Computed values

At the GGA-PBEsol level, ordered TlCl₀.₅I₀.₅ (space group Amm2) (uniaxial strain ε = -4.5% along [100]) shows a lattice constant a of 4.682 Å, a lattice constant b of 4.651 Å, a lattice constant c of 12.34 Å, a density of 7.059 g/cm³, a mean distance to the nearest neighbour of 3.072 Å and a shortest distance from Cl to its first shell of neighbours of 2.917 Å.